Crystal; Case; Method; Remark; Result
otherwise pristine AlN(112̄0) surface; reaction C2H5* + H* → C2H6(g) (recombinative desorption) at two bonded surface atoms (Al-C2H5 and N-H), simulation cell of area 1.07 nm²; HSE06-D3(BJ)//r2SCAN+rVV10; its k-points omit Γ, so the gap may be too wide; lowest unoccupied orbital energy of the slab on the vacuum scale after the step, once any gaseous product has left -1.80 eV
hydrogen-passivated Si(100)-2×1 surface with one H bonded to each dimer Si atom; reaction Si-H* + AlMe2Cl → Si-Me* + AlHMeCl (ligand's swap with surface hydrogen), simulation cell of area 1.18 nm²; r2SCAN+rVV10; its k-points omit Γ, so the gap may be too wide; lowest unoccupied orbital energy of the slab on the vacuum scale after the step, once any gaseous product has left -3.41 eV
hydroxylated α-Al2O3(0001), with 15.3 bridging OH per nm²; reaction O-H* + LaCp3 → O-La(C5H5)2* + CpH (first ligand exchange), 1.37 nm² cell; HSE06-D3(BJ)//r2SCAN+rVV10; -; lowest unoccupied orbital energy of the slab on the vacuum scale after the step, once any gaseous product has left -1.50 eV
a-SiO₂ with a surface fluorine concentration of 4.1 at./nm²; "etch step (*O)SiF3 + COF2(g) → *OCOF + SiF4(g) (COF2 breaking the last Si-O back bond; once the site has reacted with 2 HF), Si site with initial Si-F bond lengths of 1.56, 1.57 and 1.57 Å and Si-O of 1.60 Å, cleavage of the 1.60 Å bond, 1.45 nm² surface cell"; HSE06-D3(BJ)//r2SCAN+rVV10; "one edge is a state of the slab's back; one patch of a glass that a learned potential made; one site of one small amorphous model; the surface is metastable, as it has a lower form"; lowest unoccupied orbital energy ε_LUMO of the slab relative to E_vac (post-step, any volatile product removed) -2.14 eV
H-covered Si(001)-2×1; "reaction Ga(CH3)3(g) + H* → Ga(CH3)2* + CH4(g) (exchange with a surface group; the two bonds swap partners) at a surface Ge atom next to Ge, 2.36 nm² cell"; r2SCAN+rVV10; its k-points omit Γ, so the gap may be too wide; lowest unoccupied orbital energy of the slab on the vacuum scale after the step, once any gaseous product has left -3.22 eV
(111) surface of germanium with every outermost atom terminated by a single hydrogen atom; etch step (*Ge)SiCl3 + HCl(g) → *GeH + SiCl4(g) (HCl breaking the last Si-Ge back bond), in-plane cell area of 1.25 nm²; r2SCAN+rVV10; its k-points omit Γ, so the gap may be too wide; lowest unoccupied orbital energy ε_LUMO of the slab relative to E_vac (post-step, any volatile product removed) -3.20 eV
hydroxylated monoclinic HfO2(001), with 7.6 bridging OH per nm²; "reaction O-H* + O-AlMe(OiPr)* → (O)2Al(OiPr)* + CH4 (later ligand exchange; following O-H* + AlMe2(OiPr) → O-AlMe(OiPr)* + CH4; the grafted Al is bonded to two O and one OH of the surface), 1.06 nm² cell"; HSE06-D3(BJ)//r2SCAN+rVV10; -; lowest unoccupied orbital energy of the slab on the vacuum scale after the step, once any gaseous product has left -1.44 eV